DFT results

Formula	Space group	Case	Method	Remark	Result
densified a-SiO2 with one extra Ni atom	-	q = +1, midgap Fermi level, mean over the most stable site in each supercell	PBEsol on r²SCAN geometries	not checked against measurements; the glass is a bond-switching model	solution energy (against bulk Ni) 2.90 eV; solution energy (against a free Ni atom) -2.56 eV
WN	Pm-3m	Cd on N's site	PBEsol on r²SCAN geometries	not checked against measurements	solution energy (against bulk Cd and N2) 5.54 eV
TaN (tantalum nitride)	P-62m, no. 189	Fe replacing N, chemical potentials bounded by the elemental phases or spontaneous vacancy formation, competing compounds not considered	r2SCAN	not checked against measurements; may not be converged with the cell's size	solution energy (Ta-rich, Fe from bulk Fe) 4.30 eV; solution energy (N-rich, Fe from bulk Fe) 7.00 eV
borosilicate glass with 4 B per 15 Si and one extra Ir atom	-	q = 0, average of the lowest-energy sites of the cells	r2SCAN	not checked against measurements; the glass is a bond-switching model	solution energy (against bulk Ir) 4.88 eV; solution energy (against a free Ir atom) -2.22 eV
MoN (molybdenum mononitride)	Pnma, no. 62	bound S–vacancy pair, with the vacancy on the N site,, S coordinated by 6 Mo and 6 N, vacancy formation energy included, S referenced to S2 gas and removed N to elemental N	RPBE on rescaled r²SCAN geometries	not checked against measurements; the defect's cell may have distorted, which slightly raises its energy	solution energy (without zero-point energy) 1.25 eV; solution energy (with zero-point energy from r2SCAN) 1.31 eV
ZrB2 (zirconium diboride)	P6/mmm, no. 191	C interstitial defect, most favorable C site, 2-fold coordinated by B, μ_C = μ(diamond)	r²SCAN+rVV10 on rescaled r²SCAN geometries	not checked against measurements	solution energy (without zero-point energy) 4.55 eV
NbAl3 (niobium trialuminide)	I4/mmm, no. 139	Os replacing Al, energetically preferred site among the inequivalent ones	PBEsol on r²SCAN geometries	not checked against measurements	solution energy (against bulk Os and bulk Al) 1.62 eV
V (vanadium)	Im-3m, no. 229	F–vacancy complex, relative to the vacancy-free host, F adjacent to 5 V, HF as F source and H2 as by-product	RPBE on rescaled r²SCAN geometries	not checked against measurements; run without spin, though r2SCAN would give the crystal moments	solution energy (without zero-point energy) 2.08 eV; solution energy (with zero-point energy from r2SCAN) 2.04 eV
Ti2AlN	P6_3/mmc, no. 194	Fe replacing Ti	PBEsol on r²SCAN geometries	not checked against measurements	solution energy (against bulk Fe and bulk Ti) 2.44 eV
Ta2C (tantalum hemicarbide)	P-3m1, no. 164	Cd interstitial defect	optB86b-vdW on r²SCAN geometries	not checked against measurements; it pushes an atom of C off its site	solution energy (against bulk Cd) 8.09 eV
Ir interstitial in a-LaAlO3	-	q = +2, midgap Fermi level, mean over the most stable site in each supercell	HSE06 on r²SCAN geometries	not checked against measurements; a learned potential made the glass	solution energy (against a free Ir atom) -3.69 eV
amorphous Ta3N5	-	one H2 molecule, at one cell's lowest site, centred 2.31 Å from the nearest atom of the undisturbed glass, closest contact H to N 2.12 Å	r²SCAN on r²SCAN+rVV10 geometries	not checked against measurements; a learned potential made the glass; for the intact gas, which may also react with the glass	solution energy (from the free gas, negative if bound) 0.43 eV